First-principles data

According to PBEsol, a substitutional As impurity at the S site (As_S) in Hg₃CdSTe₃ [Amm2, no. 38] (sublattice concentration 1/4) has a ΔE_sub of 0.99 eV.
At the MACE-MPA-0 (machine-learned potential) level, Ni substituting for Au in LaPdAuIn [R3m] (1 in 8) shows a ΔE_sub of 0.85 eV.